adsorbed layer of C atoms on Al-terminated theta-CuAl2(001), simulation cell of 1.46 nm² in the surface plane | optB88-vdW//rev-vdW-DF2 (remark: not checked against measurements; the surface itself rearranges) | adlayer formation energy per adsorbate at 8.2/nm², with gaseous CH4 and H2 as reference states: 1.68 eV | adlayer formation energy per adsorbate at 10.9/nm², with gaseous CH4 and H2 as reference states: 1.73 eV
pristine RuAl (110) facet, Cl atom (bonded to Si) of intact adsorbed SiHCl3, surface coverage 1.00 nm⁻² | RPBE ΔSCF on r2SCAN+rVV10 geometries (remark: not checked against measurements; at best metastable, as a reacted form is lower; the hole is probably overscreened in this small cell; a charge-transfer final state, so the main line may lie higher) | chemical shift of the chlorine 2p3/2 binding energy relative to chlorine bonded to silicon in SiHCl3 vapour, corrected by adding the work function of the adsorbate-free surface: -1.24 eV
the Σ9 (5 5 11)/(1 1 13)[1-10] asymmetric tilt grain boundary in diamond-cubic Si | DFT (PBEsol) (remark: from thin grains and few k-points, so it can be tenths of an eV off; a lower structure may exist) | highest occupied level relative to the bulk VBM: -0.10 eV | lowest unoccupied level measured from the bulk CBM: 0.08 eV
Hf(OEt)4 adsorbed on dried amorphous SiO2, with strained, exposed Si and 1.4 free OH per nm², 0.34 intact molecules per nm² | r2SCAN+rVV10 (remark: one small patch, and a learned potential made the glass; the surface is metastable, as it has a lower form; at best metastable, as a reacted form is lower in r2SCAN+rVV10) | q_ads (Bader, net): -0.04 e | ΔE_vac on adsorption: -0.77 eV